Calculated properties

Within GGA-PBEsol, the TiN(100)-supported Sn_5 cluster (bare support) (unreacted with the surface) (remark: the same calculation in r2SCAN+rVV10 missed its lab check; a larger cell may hold a lower, longer shape) is found to have an energy of the heaped or upright form less the flat-lying form of 0.22 eV.